Within PBEsol, ScInSe$_3$ in I$\bar{4}$m2, #119 (-1.5% biaxial strain in the (001) plane) is found to have a lattice parameter a of 3.812 angstrom, a c-axis length of 17.37 angstrom, a mass density of 5.221 g/cm³, a ⟨d$_{NN}$⟩ of 2.596 angstrom, a shortest center-to-vertex distance in the In coordination polyhedron of 2.540 angstrom and a longest In bond length in the first coordination shell of 2.540 angstrom.

Within PBE, Ni2In-type Cu$_2$In (at 6 GPa) is found to have a lattice parameter a of 4.399 angstrom, a c-axis length of 5.274 angstrom, a mass density of 9.087 g/cm³ and a ⟨d$_{NN}$⟩ of 2.572 angstrom. Experiment gives Cu2In (Ni2In type, P63/mmc) at ambient pressure a = 4.278, c = 5.249 Å.

Er$_2$TcCo$_3$ in P6$_3$/mmc, #194 was studied in PBE, where its lattice parameter a equals 5.160 angstrom and its c-axis length equals 8.100 angstrom.

Within PBEsol, KLaTi$_2$O$_6$ in Amm2, #38 (+0.5% biaxial strain in the (001) plane) is found to have a lattice parameter a of 7.838 angstrom, a b-axis length of 5.520 angstrom, a c-axis length of 5.475 angstrom, a mass density of 5.184 g/cm³, a ⟨d$_{NN}$⟩ of 2.084 angstrom and a shortest center-to-vertex distance in the La coordination polyhedron of 2.632 angstrom.